Computed values

- rhombohedral HfSi<sub>6</sub>C<sub>7</sub> (R3m): DFT (PBE) hole eff. mass (directional harmonic avg.) 0.801 m0
- monoclinic GeSO<sub>3</sub> (P2<sub>1</sub>/m): DFT-LDA hole eff. mass (directional harmonic avg.) 1.549 m0
- trigonal Sr<sub>3</sub>Hf<sub>2</sub>SnO<sub>9</sub> (P-3m1), under biaxial strain of +1.6% in the (0001) plane: DFT (PBEsol) hole eff. mass (directional harmonic avg.) 1.196 m0, average of the two in-plane principal stresses (tension taken as positive) 4.710 GPa
- Mg3Zn5Te8 (Pm): LAK hole eff. mass (directional harmonic avg.) 0.382 m0
- trigonal Ga<sub>6</sub>PAs<sub>5</sub> (P3m1), under biaxial strain of -1.2% in the (10-10) plane: DFT (PBEsol) hole eff. mass (directional harmonic avg.) 0.128 m0, strain energy 3.458 meV atom⁻¹, average of the two in-plane principal stresses (tension taken as positive) -1.962 GPa
- Zn3SSeTe (P3m1), biaxially strained by +1.5% in the (0001) plane: DFT (PBE) hole eff. mass (directional harmonic avg.) 0.209 m0, strain energy 3.280 meV atom⁻¹, average of the two in-plane principal stresses (tension taken as positive) 1.554 GPa
- monoclinic ordered Ge<sub>0.5</sub>Si<sub>2.5</sub>N<sub>4</sub> (Pm), +2.4% equibiaxial strain in (010), other strain components zero: DFT-LDA (remark: doubtful) hole eff. mass (directional harmonic avg.) 1.380 m0, strain energy 21.33 meV atom⁻¹
- monoclinic La<sub>2</sub>LuAlO<sub>6</sub> (C2/m), -1.2% uniaxial deformation along [010]: r2SCAN meta-GGA hole eff. mass (directional harmonic avg.) 1.334 m0, strain energy 1.420 meV atom⁻¹, axial stress under uniaxial loading (tensile positive) -2.792 GPa
- M'-YTaO<sub>4</sub> (P2/c), +2% uniaxial deformation along [010]: DFT (PBE) (remark: doubtful) hole eff. mass (directional harmonic avg.) 2.485 m0
- monoclinic InScO<sub>3</sub> (C2/m), cell parameters taken from InGaO<sub>3</sub>: DFT-LDA hole eff. mass (directional harmonic avg.) 2.177 m0
- cubic Cs<sub>2</sub>AgYCl<sub>6</sub> (Fm-3m): GLLB-SC hole eff. mass (directional harmonic avg.) 0.946 m0
- tetragonal Ca<sub>3</sub>BN<sub>3</sub> (P4/mmm): DFT-LDA (remark: doubtful) hole eff. mass (directional harmonic avg.) 0.603 m0
- Cd6ZnS7 (I-4m2), -3% biaxial strain in the (110) plane, other dimensions held: DFT-LDA hole eff. mass (directional harmonic avg.) 0.278 m0, average of the two in-plane principal stresses (tension taken as positive) -5.119 GPa
- rhombohedral InAlO<sub>3</sub> (R3c), under biaxial strain of +1.5% in the (0001) plane: r2SCAN meta-GGA (remark: doubtful) hole eff. mass (directional harmonic avg.) 3.863 m0
- cubic InF (Fm-3m): r²SCAN+rVV10 hole eff. mass (directional harmonic avg.) 0.231 m0
- hexagonal WMoS<sub>2</sub>Se<sub>2</sub> (P-6m2), uniaxial ε_[1-100] = +1.5%, ε<sub>⊥</sub> = 0: DFT-LDA hole eff. mass (directional harmonic avg.) 0.681 m0